Simulation summary

bare Pt(111), reaction MoCp2H2 → C10H11Mo* + H* (by C-H scission; MoCp2H2 = bis(cyclopentadienyl)dihydridomolybdenum), 1.07 nm² cell, gas at 10 Pa by transition-state theory on optB88-vdW//r2SCAN+rVV10 (remark: r2SCAN+rVV10 missed its lab check on sticking probabilities; its electronic state is in doubt; with estimated vibrations) → log10 of the reverse rate constant in s⁻¹ (250 °C) 3.5, log10 of the reaction probability per collision (250 °C) 0.0
non-crystalline Ga2O3, O atom (bonded to 2 Ga; to 3 Ga without the defect; 3.17 Å from the defect) at an O vacancy (charge 0; the missing O was bonded to 3 Ga; nearest metals Ga at 1.3 Å, Ga at 1.7 Å, Ga at 3.0 Å, Ga at 3.2 Å and Ga at 3.3 Å) by r2SCAN (remark: not checked against measurements; a learned potential made the glass; includes a lasting rearrangement of the glass; with the core hole its sign may differ) → initial-state O 1s binding-energy shift (relative to its element's mean in the defect-free film) 0.12 eV, initial-state O 1s binding-energy shift (relative to the same atom without the defect) 0.13 eV
Zr + Xe system (two neutral atoms in free space), lowest electronic state found by scalar-relativistic r2SCAN → energy of the next electron configuration found above the lowest (1.3 Å apart) 0.15 eV, energy of the next electron configuration found above the lowest (1.4 Å apart) 0.14 eV, energy of the next electron configuration found above the lowest (1.5 Å apart) 0.32 eV, energy of the next electron configuration found above the lowest (1.6 Å apart) 0.33 eV, energy of the next electron configuration found above the lowest (1.8 Å apart) 0.08 eV, energy of the next electron configuration found above the lowest (2 Å apart) 0.11 eV
the reaction CH3CHCH2* → CH2CHCH2* + H* on Mo(111) by optB88-vdW//rev-vdW-DF2 (remark: the same calculation in rev-vdW-DF2 missed its lab check) → activation barrier from the adsorbed reactant 0.33 eV, energy of the transition state relative to the gas-phase reactant -1.13 eV
hydroxylated m-ZrO2(-111) with 4.5 bridging OH/nm², (1-ethyl-1,4-cyclohexadiene)(ethylbenzene)ruthenium adsorbed, 1.33 nm² cell by ωB97M-V//r2SCAN+rVV10 (remark: not checked against measurements) → molecular adsorption energy (negative if bound) -1.24 eV
TiSi2 (Fddd), Br trapped at a vacancy of Ti, Br next to 4 Ti and 10 Si, one Si atom moved from its own site to a site of Ti, including the vacancy's formation, Br taken from Br2 gas, removed Ti referred to the pure element by RPBE on rescaled r2SCAN geometries (remark: not checked against measurements) → solution energy (without zero-point energy) 5.59 eV, solution energy (with zero-point energy from r2SCAN) 5.61 eV
Al3Ni (Pnma, No. 62), substitutional Al on the Ni sublattice paired with a single Ni vacancy by RPBE + transition-state theory with r2SCAN vibrations (remark: the same calculation in r2SCAN missed its lab check on diffusion in compounds; a lower path may exist) → log10 of the defect's own diffusion coefficient in cm²/s at 300 °C (along c) -22.9
bare Ru(0001) surface, C atom (bonded to H and 2 C, and to 2 Ru of the surface; one of 3 alike) of intact adsorbed Mo(C6H6)2, coverage 0.99 per nm² by r2SCAN+rVV10 (remark: partly dissociated, with a bond stretched by over 18%; at best metastable, as a reacted form is lower) → bond length C-H 1.13 Å, bond length C-C 1.45 Å, shortest bond length C-Ru (to the surface) 2.18 Å, longest bond length C-Ru (to the surface) 2.44 Å, height above the adsorbate-free surface's top heavy atom 2.0 Å
Zr in place of Ni at the Σ = 9 (221) symmetric tilt grain boundary (tilt axis [1-10]) in CsCl-type NiAl, one solute atom per 0.74 nm² by PBEsol (remark: not checked against measurements; a lower, rearranged form isn't counted; the cut leaves faces that lie above the crystal's plain ones) → Rice-Wang change in the work of separation per solute atom (negative if embrittling) (solute at its most stable site on either fracture surface) -1.70 eV
the reaction dmap* + NH3* → Hdmap* + NH2* on Ni(111), Hdmap: 1-dimethylamino-2-propanol, dmap: 1-dimethylamino-2-propoxide by harmonic transition-state theory on RPBE//rev-vdW-DF2 → log10 of the forward rate constant in s⁻¹ (200 °C, per site at unit coverages) 0.5, log10 of the forward rate constant in s⁻¹ (300 °C, per site at unit coverages) 2.5, log10 of the forward rate constant in s⁻¹ (400 °C, per site at unit coverages) 3.9, log10 of the backward rate constant in s⁻¹ (300 °C, per site at unit coverages) 7.7
isolated slab with 8 metal-atom layers built from bulk ferroelectric Pca21 Hf0.5Zr0.5O2 in the (011) orientation, polar axis c, Hf and Zr in alternate planes, with 2 × (OH⁻ added on the positive face and H⁺ added on the negative face) per 37 Å² cell by one-shot HSE06 on r2SCAN+rVV10 orbitals and geometries (remark: not checked against measurements; includes the effect of the field from its faces' net charge; rough, as the bare film leaves this phase) → energy change from the bare film (per pair of charges put on the faces, taking up H2O, negative if favorable) -0.432 eV
extra Mo atom in amorphous SiO2 with one OH group per six Si, charge +2, Fermi level at mid-gap, mean over cells' lowest sites by DD-PBE0 on r2SCAN geometries (remark: not checked against measurements; the glass is a bond-switching model; the glass settled further in some cells; this method may prefer other sites) → solution energy (against a free Mo atom) -2.21 eV